Calculated properties

compound & symmetry & case & functional & result \\
\hline
B$_{6}$ScZr$_{2}$ & P6/mmm & - & r²SCAN & V/N 10.2 A^3/atom \\
BBe$_{2}$CuS$_{4}$ & P$\bar{4}$2m & - & r²SCAN & magnetization M 0.00 μB per atom \\
VO (vanadium(II) oxide) & Pmmn & start: r²SCAN & spin-polarised G₀W₀@r²SCAN (with PBEsol+U's spin-orbit coupling added) & r2SCAN+G0W0 band gap with SOC 2.34 eV; splitting between majority- and minority-spin CBMs in r²SCAN-based G0W0 with spin-orbit interaction 0.00 eV; position of the lowest empty d state relative to the CBM from r²SCAN-based G₀W₀ with spin-orbit coupling 0.12 eV \\
Zn2PtO3 & P-4m2 & - & HSE & calculated minimum direct band gap 1.76 eV \\
B$_{6}$CoMg$_{2}$ & Pmma & - & GGA-PBEsol & ΔH$_{f}$ -0.20 eV/atom \\
Al$_{4}$CaGe$_{2}$Ni & R$\bar{3}$m & spin-orbit: if heavy & r²SCAN & ρ$_{ph}$(300 K) along the most conductive axis 22.14 uOhm cm; resistivity anisotropy ρ$_{max}$/ρ$_{min}$ 2.15; phonon-limited resistivity at 77 K from the Ziman formula (r2SCAN, including any spin-orbit correction) 3.33 uOhm cm; r2SCAN phonon-limited temperature coefficient of resistivity α at 300 K with any correction for spin-orbit coupling 0.385 % per K; r2SCAN Drude scattering time τ of electrons at 300 K, including any SOC correction 11.0 fs; ω$_{p}$ (r2SCAN + SOC correction, if any) 4.06 eV \\
ZnIn$_{2}$S$_{4}$ (indium zinc sulfide) & I$\bar{4}$ & - & HSE & ΔH$_{f}$ -0.77 eV/atom \\
Ba2BiMgO6 & Fm-3m & - & r²SCAN+rVV10 & max. atomic moment 0.17 μ_B; μ_0M_s 0.08 T; modulus of the electron spin polarization P(E$_{F}$) 100 %; energy of the lowest non-ferromagnetic order relative to the ferromagnetic state 9 meV per magnetic atom \\
Bi$_{2}$Rh$_{3}$S$_{2}$ & R$\bar{3}$m & - & r²SCAN & V/N 19.3 A^3/atom \\
CaAs2O6 & P-31m & - & r²SCAN+rVV10 & bulk modulus 138 GPa \\
PbSe$_{4}$Sn$_{3}$ & Pm & temperature: 900, bands: hse06, carriers: electrons, doping: 19 & strained cells' levels (r²SCAN, without spin-orbit coupling) & deformation potential Ξ of the conduction band 3.5 eV \\
BeReTaW & F$\bar{4}$3m & (210)-oriented surface & r²SCAN & workfunction 4.04 eV \\
Cu$_{2}$GeMg$_{2}$Sn & P$\bar{4}$m2 & (110)-oriented surface & r²SCAN+rVV10 & workfunction 4.10 eV \\
Al$_{4}$Be$_{2}$Ni & Cmcm & - & r²SCAN & bulk modulus 120 GPa \\
Al$_{3}$AsSe$_{3}$ & R3m & (20$\bar{2}$5)-oriented surface & r²SCAN+rVV10 & E$_{surf}$ 0.78 J m-2 \\
CaAl2Si2-type BaMg2As2 & P-3m1 & carriers: holes & PBEsol, with HSE06's band energies & hole mobility along the highest-mobility axis (full matrix elements) 81 cm² V⁻¹ s⁻¹; μ$_{p}$ in the basal plane of a uniaxial (tetragonal, trigonal or hexagonal) crystal 81 cm² V⁻¹ s⁻¹; hole mobility μ$_{h}$ along the tetragonal, trigonal or hexagonal c axis 50 cm² V⁻¹ s⁻¹; p-type weighted mobility μ$_{p}$(m$_{d}$*/m$_{0}$)^(3/2) 33 cm² V⁻¹ s⁻¹; momentum scattering time of holes 23 fs; p-type Seebeck coefficient magnitude predicted by that model for 10¹⁸ carriers/cm³ 430 uV/K \\
Pd3As2Se8 & P-3m1 & - & r²SCAN+rVV10 & elastic shear modulus 10 GPa; Young's modulus 26 GPa \\
Ca2SnSiO4IBr & P-1 & - & r²SCAN+rVV10 & ΔH$_{f}$ -2.55 eV/atom \\
FeMn$_{2}$V & Fm$\bar{3}$m & - & OFR2 & theoretical density 7.97 g/cm3; N(E$_{F}$) 1.17 per eV per atom \\
AgCaI$_{3}$ & C2/m & - & r²SCAN & calculated minimum direct band gap 3.31 eV \\
HMg$_{2}$Pt & I4/mcm & (312)-oriented surface & r²SCAN & E$_{surf}$ 1.11 J m-2 \\
CaHgSi & F-43m & (111) surface & r²SCAN+rVV10 & E$_{surf}$ 0.68 J m-2 \\
AlCa$_{2}$Mg$_{2}$N$_{3}$O & P3m1 & temperature: 300, grain: 20 & r²SCAN & κ$_{L}$ along the highest-κ direction at 300 K (r2SCAN, BTE) 14.65 W/mK; directionally averaged lattice thermal conductivity κ$_{l}$ at 300 K for a monoisotopic composition (Peierls–Boltzmann equation, r2SCAN) 12.41 W/mK; four-phonon scattering rate of heat-carrying phonons normalized to their total rate at 300 K (Boltzmann equation, r2SCAN functional) 6.3 %; phonon mean-free-path at a normalised accumulated thermal conductivity of 0.5 at 300 K (Peierls–Boltzmann equation, r²SCAN) 21.5 nm; κ$_{L}$ along a at 300 K (BTE, r2SCAN) 14.65 W/mK; b-axis lattice thermal conductivity at 300 K from the Boltzmann transport equation with r2SCAN 14.65 W/mK \\
CMg$_{12}$NO$_{13}$Ti$_{3}$ & P3m1 & - & r²SCAN & elastic shear modulus 135 GPa; Young's modulus 324 GPa \\